DFT results

FeNi in R-3m / MS2 (remark: doubtful: it includes the strain energy of another functional's geometry) / total energy with respect to the CsCl structure type -38.57 meV per atom